Computed values

low-density amorphous SiO2 network, reaction Si-O + HF → Si-F + H-O of one molecule with one Si-O bond, single 1.62 Å bond picked for low TS energy, attacked Si 4-fold coordinated by O, leaving O 2-fold coordinated by Si, bond angle at that O 129° by r²SCAN+rVV10 (remark: the glass is a bond-switching model) → ΔZPE of the pre-reaction complex (vs. free molecule + bare glass) 0.06 eV
O at the Σ7 (321)[-111] symmetric tilt grain boundary in fcc Rh, interstitial, 3.7 solute atoms per nm² by DFT (r2SCAN) (remark: the solute changed the boundary's structure) → minimum O–Rh separation 1.95 Å, O solute Bader net charge -0.86 e, grain boundary expansion relative to the clean boundary, measured along the boundary normal 0.27 Å
C (carbon) (Fd-3m, cubic), germanium interstitial, at the global minimum of its migration energy profile by hybrid DFT (HSE06) (remark: a rival form or path lies close; the same calculation in r2SCAN missed its lab check) → relaxation volume ΔV_rel of the +2 charge state, Fermi energy at the valence band edge 20.7 Å^3, relaxation volume at charge +2, Fermi level at the bottom of the conduction band 22.4 Å^3
zircon (ZrSiO4), vacancy on the zirconium sublattice, charge-state-specific ground-state geometry by hybrid DFT (HSE06) (remark: a doubtful state; not checked against measurements) → formation energy shift per percent of tensile biaxial (001) strain, q = -4, at E_F = E_V -188 meV/%, rate of change of formation energy with axial tensile strain, stress applied along [100] only, charge -4, electron chemical potential at the valence band maximum -90 meV/%
a-InZnO (In:Zn = 2:1), O atom (bonded to 3 In; 3.34 Å from the defect) at an O vacancy (charge 0; the missing O was bonded to 3 In; nearest metals In at 1.7 Å, In at 1.8 Å, In at 2.8 Å, In at 3.3 Å and In at 3.7 Å) by LAK on r²SCAN geometries (remark: such values missed their lab check; a learned potential made the glass) → C_Q (e²qQ/h) of ¹⁷O 4.28 MHz
organosilicate glass (SiCOH) with CH3/Si = 1 (Si22C22O33H66 model), reaction Si-CH3 + H2 → Si-H + CH4 of one molecule with one Si-CH3 bond, at one 1.85 Å bond picked for a low product, with the attacked Si bonded to 3 O and 1 C, and the leaving C to 3 H and 1 Si at angles of 110°, 110° and 113° to the bond, in the product by r²SCAN+rVV10 (remark: the glass is a bond-switching model) → net charge on the attacked Si by Bader partitioning 3.12 e, Bader charge on the attacking H atom of the molecule -0.68 e
wurtzite AlN co-doped with Sr (8.33% of cation sites) and Ge (8.33% of cation sites), no applied stress, one SQS realization with cell contents Al40Sr4Ge4N48 by r²SCAN+rVV10 → mean atomic charge of Al from Bader analysis 2.49 e, mean atomic charge of Sr from Bader analysis 1.41 e, mean atomic charge of Ge from Bader analysis 2.05 e, mean atomic charge of N from Bader analysis -2.36 e
gas-phase dissociative ionization e⁻ + Al(OEt) → Al⁺ + OEt + 2 e⁻ by B2GP-PLYP-D3(BJ)//ωB97X-D3(BJ) (remark: not checked against measurements; a structure keeps a stray imaginary mode) → thermodynamic threshold energy at 0 K 10.92 eV
an isolated pair of neutral Ca and Se atoms, lowest electronic state found, classical scattering by the repulsive part of the potential, by centre-of-mass energy by scalar-relativistic Hartree-Fock (remark: not checked against measurements) → elastic momentum-transfer cross section Q_m at 100 eV 4.17 Å², elastic momentum-transfer cross section Q_m at 300 eV 2.42 Å², elastic momentum-transfer cross section Q_m at 1000 eV 1.16 Å², elastic momentum-transfer cross section Q_m at 3000 eV 0.569 Å²
solid Zr(C14H24N)(C7H7) (C14H24N has SMILES Cc1c(C(C)(C)C)[n-]c(C(C)(C)C)c1C, C7H7 has SMILES C1=CC=C[CH-]C=C1), molecular crystal, P212121, Z = 4 (primitive cell) by PBE0-D4//rev-vdW-DF2 (remark: the same calculation in rev-vdW-DF2 missed its lab check on differences between like compounds) → sublimation energy at 0 K without ZPE 102.5 kJ mol⁻¹, Δ_subH at 298 K (approximated by static Δ_subE − 2RT) 97.5 kJ mol⁻¹, D4 dispersion contribution to the static sublimation energy 118.4 kJ mol⁻¹
Cl-loss channel forming Al(CF3)Cl⁻ in DEA to gaseous Al(CF3)Cl2 by B2GP-PLYP-D3(BJ)//ωB97X-D3(BJ) (remark: not checked against measurements) → thermodynamic threshold energy at 0 K 2.58 eV
a-GaZnO (Ga:Zn = 2:1), Ga atom (neighbours O at 1.82, 1.85, 1.85 and 1.87 Å; nearest metal Ga at 3.03 Å; 2.55 Å from the defect) at interstitial H (charge 0; as H on metal; nearest metals Zn at 1.7 Å, Ga at 1.9 Å, Ga at 2.6 Å, Zn at 2.8 Å and Ga at 3.4 Å) by LAK on r²SCAN geometries (remark: a learned potential made the glass; the structure isn't a minimum in HSE06; this form is never the stable one in HSE06) → s-projected atomic spin population (PAW sphere) -0.002 electrons, p component of the local spin magnetization in the PAW sphere -0.003 electrons, d contribution to the atomic spin moment inside the PAW sphere -0.001 electrons
gas-phase reaction Mo(NtBu)2(OtBu)2 → Mo(NtBu)2(OH)(OtBu) + Me2C=CH2 by transition-state theory on ωB97M(2)//ωB97M-V (remark: not checked against measurements) → log10[k∞(200 °C)/s⁻¹] -11.7, log10[k∞(300 °C)/s⁻¹] -7.1, log10[k∞(400 °C)/s⁻¹] -3.9
amorphous form of InGaZnO4, In atom (bonded to 5 O; 3.43 Å from the defect) at an O vacancy (charge 0; the missing O was bonded to 2 Ga and 1 Zn; nearest metals Ga at 1.3 Å, Zn at 1.9 Å, Ga at 2.5 Å, Ga at 3.1 Å and Zn at 3.4 Å) by LAK on r²SCAN geometries (remark: such values missed their lab check, which had only other elements; a learned potential made the glass) → ¹¹⁵In C_Q 152 MHz
amorphous Al2O3 surface with an OH density of 7.2 nm⁻², reaction O-[C2H6ClSi]* + MoO2Cl2 → O-MoOCl2(O[C2H6ClSi])* at a full inhibitor layer of dichlorodimethylsilane (bound by SiMe2Cl2 + H* → SiC2H6Cl* + HCl; 3.6 per nm²), less one molecule per cell,, supercell area 1.11 nm², p_gas = 10 Pa by transition-state theory on ωB97M-V//r²SCAN+rVV10 (remark: not checked against measurements; one patch of a glass that a learned potential made; the product can fall back, so it assumes a further step that takes 1 s; the slab has a lower form; with estimated vibrations) → log₁₀ of the net reaction rate per surface site (s⁻¹) at 250 °C, side reactions ignored -4.3, log₁₀ of the net reaction rate per surface site (s⁻¹) at 400 °C, side reactions ignored -6.2, log₁₀ of the net reaction rate per surface site (s⁻¹) at 550 °C, side reactions ignored -7.6
dissociation of aqueous [Zn(C6H6O7)(H2O)3] into H⁺ and [Zn(C6H5O7)(H2O)3]⁻, ligand, in any protonation state: citrate by LC-ωPBE-D3(BJ)/SMD//B3LYP-D4 with no outer waters and a literature proton hydration energy (remark: the same calculation in ωB97M-V/SMD missed its lab check; the method's mean absolute error on like measurements is 4.1 log units) → −log₁₀ K_a (T = 25 °C) 3.8